First-principles data

Crystal & Case & Functional & Remark & Result \\
\hline
Cl-covered Au(111) at a coverage of 1.1 Cl atoms/nm², starting from the clean surface & reaction Cl(g) → Cl(surface), 0.87 nm² cell & r²SCAN+rVV10 & this method missed its lab check & coverage-averaged reaction energy, 0 → this coverage -2.65 eV \\
germanium (100)-(2×1) with a single hydrogen on each dimer atom, after 6.3 H per nm² are replaced by bromine & reaction H(surface) + HBr(g) → Br(surface) + H2(g), 1.28 nm² cell & RPBE//r²SCAN+rVV10 & r2SCAN+rVV10 missed its lab check on metals & coverage-averaged reaction energy, 0 → this coverage -0.56 eV; mean reaction energy between 4.7 nm⁻² and this coverage -0.41 eV \\
initially bare diamond(100), with symmetric dimers (2×1), after adsorbing 4.0 HF per nm² & reaction HF(g) → HF(surface, split or whole), 1.01 nm² cell & rev-vdW-DF2//r²SCAN+rVV10 & r2SCAN+rVV10 missed its lab check on metals; r2SCAN+rVV10's magnetism here may be an artefact & coverage-averaged reaction energy, 0 → this coverage -3.08 eV; mean reaction energy between 1.0 nm⁻² and this coverage -3.08 eV \\
reconstructed, initially clean β-Si$_3$N$_4$(0001) surface with 4.0 adsorbed Cl atoms per nm² & reaction HCl(g) → Cl(surface) + 1/2 H2(g), 1.50 nm² cell & RPBE//r²SCAN+rVV10 & not checked against measurements; a rebuilt layer, which a real surface needn't reach; its edge-sharing tetrahedra may be unusually reactive & coverage-averaged reaction energy, 0 → this coverage -1.02 eV \\
surface obtained from bare monoclinic WO$_3$(001) by removing 2.8 O per nm² and filling the vacated sites with S & reaction O(surface) + H2S(g) → S(surface) + H2O(g), 1.08 nm² cell & RPBE//r²SCAN+rVV10 & not checked against measurements & coverage-averaged reaction energy, 0 → this coverage 0.20 eV; mean reaction energy between 1.8 nm⁻² and this coverage 0.20 eV \\
hydroxylated monoclinic ZrO$_2$(001), with 7.5 bridging OH per nm², after replacing 0.9 OH per nm² by F & reaction OH(surface) + HF(g) → F(surface) + H2O(g), 1.07 nm² cell & r²SCAN+rVV10 & not checked against measurements & coverage-averaged reaction energy, 0 → this coverage -0.49 eV \\
F-covered Ru(10$\bar{1}$0) at a coverage of 6.5 F atoms/nm², starting from the clean surface & reaction 1/2 F2(g) → F(surface), 0.92 nm² cell & rev-vdW-DF2//r²SCAN+rVV10 & r2SCAN+rVV10 missed its lab check; its electronic state is in doubt; r2SCAN+rVV10's magnetism here may be an artefact & coverage-averaged reaction energy, 0 → this coverage -3.23 eV; mean reaction energy between 4.4 nm⁻² and this coverage -2.98 eV \\
rearranged bare C54-TiSi$_2$(001) carrying 23.0 adsorbed O per nm² & reaction 1/2 O2(g) → O(surface), 1.57 nm² cell & RPBE//r²SCAN+rVV10 & not checked against measurements; a rebuilt layer, which a real surface needn't reach & coverage-averaged reaction energy, 0 → this coverage -3.68 eV; mean reaction energy between 15.3 nm⁻² and this coverage -3.78 eV \\
Br-covered Nb(110) at a coverage of 3.3 Br atoms/nm², starting from the clean surface & reaction 1/2 Br2(g) → Br(surface), 0.92 nm² cell & r²SCAN+rVV10 & this method missed its lab check & coverage-averaged reaction energy, 0 → this coverage -3.57 eV; mean reaction energy between 1.1 nm⁻² and this coverage -3.59 eV \\
4H-SiC(11$\bar{2}$0), clean before adsorbing 14.9 F nm⁻² & reaction F(g) → F(surface), 1.07 nm² cell & RPBE//r²SCAN+rVV10 & r2SCAN+rVV10 missed its lab check on metals; a rebuilt layer, which a real surface needn't reach & coverage-averaged reaction energy, 0 → this coverage -4.86 eV \\
hydroxylated rutile SnO$_2$(110) carrying 4.7 atop and 4.7 bridging OH per square nanometre, after 4.7 OH per square nanometre were swapped for Br & reaction OH(surface) + 1/2 Br2(g) → Br(surface) + 1/2 O2(g) + 1/2 H2(g), 1.29 nm² cell & HSE06//r²SCAN+rVV10 & not checked against measurements; sensitive to the slab's thickness & coverage-averaged reaction energy, 0 → this coverage 1.80 eV \\
I-covered Rh(100) at a coverage of 0.9 I atoms/nm², starting from the clean surface & reaction 1/2 I2(g) → I(surface), 1.15 nm² cell & RPBE//r²SCAN+rVV10 & r2SCAN+rVV10 missed its lab check & coverage-averaged reaction energy, 0 → this coverage -2.02 eV \\
Si(110), with one H on each top Si atom, after replacing 7.2 H per nm² by I & reaction H(surface) + HI(g) → I(surface) + H2(g), 1.25 nm² cell & HSE06//r²SCAN+rVV10 & r2SCAN+rVV10 missed its lab check on metals; a rebuilt layer, which a real surface needn't reach & coverage-averaged reaction energy, 0 → this coverage -0.37 eV; mean reaction energy between 4.8 nm⁻² and this coverage -0.15 eV \\
initially bare NbN(100) with 5.2 N per nm² removed and 3 Cl put in place of each & reaction N(surface) + 3 HCl(g) → 3 Cl(surface) + NH3(g), 0.78 nm² cell & r²SCAN+rVV10 & not checked against measurements; a rebuilt layer, which a real surface needn't reach; the slab may be too thin & coverage-averaged reaction energy, 0 → this coverage -2.49 eV; mean reaction energy between 2.6 nm⁻² and this coverage -1.34 eV \\
reconstructed hydroxylated hexagonal La$_2$O$_3$(0001) (OH-terminated) with 7.5 OH/nm² replaced by Br & reaction OH(surface) + HBr(g) → Br(surface) + H2O(g), 1.20 nm² cell & RPBE//r²SCAN+rVV10 & not checked against measurements; a rebuilt layer, which a real surface needn't reach & mean reaction energy between 5.0 nm⁻² and this coverage -1.30 eV \\
initially bare α-MoO3(010), after replacing 7.0 O per nm² by S & reaction O(surface) + 1/2 S2(g) → S(surface) + 1/2 O2(g), 1.29 nm² cell & r²SCAN+rVV10 & not checked against measurements; the slab may be too thin & coverage-averaged reaction energy, 0 → this coverage 1.54 eV \\
initially bare α-quartz SiO2(0001), closed by siloxane bridges, after replacing 0.7 O per nm² by S & reaction O(surface) + H2S(g) → S(surface) + H2O(g), 1.44 nm² cell & r²SCAN+rVV10 & not checked against measurements & coverage-averaged reaction energy, 0 → this coverage 1.67 eV \\
Br-covered W(110) at a coverage of 10.6 Br atoms/nm², starting from the clean surface & reaction HBr(g) → Br(surface) + 1/2 H2(g), 0.85 nm² cell & RPBE//r²SCAN+rVV10 & r2SCAN+rVV10 missed its lab check & coverage-averaged reaction energy, 0 → this coverage -0.84 eV \\
initially bare amorphous InGaZnO$_4$ slab with 7.7 O/nm² removed and 2 Cl added in place of each & reaction O(surface) + 2 HCl(g) → 2 Cl(surface) + H2O(g), 1.16 nm² cell & rev-vdW-DF2//r²SCAN+rVV10 & not checked against measurements; a rebuilt layer, which a real surface needn't reach; one patch of a glass that a learned potential made & mean reaction energy between 6.0 nm⁻² and this coverage -0.88 eV \\
Cl-covered Pd(111) at a coverage of 3.8 Cl atoms/nm², starting from the clean surface & reaction HCl(g) → Cl(surface) + 1/2 H2(g), 0.79 nm² cell & rev-vdW-DF2//r²SCAN+rVV10 & r2SCAN+rVV10 missed its lab check; its electronic state is in doubt; r2SCAN+rVV10's magnetism here may be an artefact & coverage-averaged reaction energy, 0 → this coverage -0.95 eV \\
N-covered Ir(100) at a coverage of 3.4 N atoms/nm², starting from the clean surface & reaction 1/2 N2(g) → N(surface), 1.18 nm² cell & RPBE//r²SCAN+rVV10 & r2SCAN+rVV10 missed its lab check; a rebuilt layer, which a real surface needn't reach & coverage-averaged reaction energy, 0 → this coverage 0.09 eV; mean reaction energy between 0.9 nm⁻² and this coverage 0.06 eV \\
HBr-adsorbed bixbyite Y$_2$O$_3$(111) (4.6 HBr/nm², initially bare) & reaction HBr(g) → HBr(surface, split or whole), 1.94 nm² cell & RPBE//r²SCAN+rVV10 & not checked against measurements; a rebuilt layer, which a real surface needn't reach & coverage-averaged reaction energy, 0 → this coverage -1.72 eV; mean reaction energy between 3.1 nm⁻² and this coverage -1.09 eV \\
initially bare rutile TiO2(110), after replacing 1.7 O per nm² by S & reaction O(surface) + 1/2 S2(g) → S(surface) + 1/2 O2(g), 1.15 nm² cell & RPBE//r²SCAN+rVV10 & not checked against measurements; sensitive to the slab's thickness & coverage-averaged reaction energy, 0 → this coverage 2.49 eV \\
ZrN(100) + 9.5 F/nm² (adsorbed on the bare surface) & reaction F(g) → F(surface), 0.84 nm² cell & r²SCAN+rVV10 & not checked against measurements; a rebuilt layer, which a real surface needn't reach; its electronic state is in doubt & coverage-averaged reaction energy, 0 → this coverage -5.81 eV \\
clean (100) surface of cubic TaN after uptake of 15.6 O atoms/nm² & reaction 1/2 O2(g) → O(surface), 0.77 nm² cell & r²SCAN+rVV10 & not checked against measurements; a rebuilt layer, which a real surface needn't reach; r2SCAN+rVV10's magnetism here may be an artefact; the slab may be too thin; the starting surface has a lower form & coverage-averaged reaction energy, 0 → this coverage -4.37 eV; mean reaction energy between 10.4 nm⁻² and this coverage -4.00 eV \\
initially bare Cu2O(111), after adsorbing 2.4 HBr per nm² & reaction HBr(g) → HBr(surface, split or whole), 1.24 nm² cell & RPBE//r²SCAN+rVV10 & not checked against measurements; a rebuilt layer, which a real surface needn't reach & coverage-averaged reaction energy, 0 → this coverage -1.68 eV; mean reaction energy between 0.8 nm⁻² and this coverage -1.43 eV \\
GaN(10$\bar{1}$0):OH,H (one OH per top Ga, one H per top N) + 8.1 HF nm⁻² & reaction HF(g) → HF(surface, split or whole), 0.99 nm² cell & HSE06//r²SCAN+rVV10 & not checked against measurements; a rebuilt layer, which a real surface needn't reach & coverage-averaged reaction energy, 0 → this coverage -0.92 eV; mean reaction energy between 6.1 nm⁻² and this coverage -0.91 eV \\
initially bare a-HfO$_2$ with 7.5 HCl adsorbed per nm² & reaction HCl(g) → HCl(surface, split or whole), 1.20 nm² cell & rev-vdW-DF2//r²SCAN+rVV10 & not checked against measurements; a rebuilt layer, which a real surface needn't reach; one patch of a glass that a learned potential made & mean reaction energy between 5.0 nm⁻² and this coverage -0.68 eV \\
initially bare InP(110), after adsorbing 12.2 Cl per nm² & reaction 1/2 Cl2(g) → Cl(surface), 1.47 nm² cell & RPBE//r²SCAN+rVV10 & r2SCAN+rVV10 missed its lab check on metals; a rebuilt layer, which a real surface needn't reach & mean reaction energy between 10.9 nm⁻² and this coverage -0.73 eV \\
initially bare Mo(211), after adsorbing 1.0 N per nm² & reaction NH3(g) → N(surface) + 3/2 H2(g), 0.97 nm² cell & rev-vdW-DF2//r²SCAN+rVV10 & r2SCAN+rVV10 missed its lab check; r2SCAN+rVV10's magnetism here may be an artefact & coverage-averaged reaction energy, 0 → this coverage -0.62 eV \\
Br-covered Al(100) at a coverage of 12.6 Br atoms/nm², starting from the clean surface & reaction Br(g) → Br(surface), 1.27 nm² cell & RPBE//r²SCAN+rVV10 & r2SCAN+rVV10 missed its lab check; a rebuilt layer, which a real surface needn't reach & coverage-averaged reaction energy, 0 → this coverage -2.52 eV \\